Calculated properties

Compound, Case, Theory, Remark, "O 1s chemical shift in binding energy, referenced to the average of all O sites in the defect-free film [eV]"
non-crystalline InGaZnO4 formed by cooling at 3 kelvin per picosecond, "O atom (neighbours Ga at 1.88 Å (which has 4 O), In at 2.19 Å (7 O), In at 2.19 Å (6 O); 3.26 Å from the defect) at an O vacancy holding one H (charge +1; as H on metal; the missing O was bonded to 2 Ga and 1 Zn; nearest metals Ga at 1.7 Å, Zn at 1.8 Å, Ga at 2.1 Å, Zn at 3.6 Å and In at 3.6 Å)", HSE06 ΔSCF on r²SCAN geometries, "not checked against measurements; a learned potential made the glass; includes a lasting rearrangement of the glass; without the cell's charged background, about 0.2 eV higher per unit of positive charge", -0.54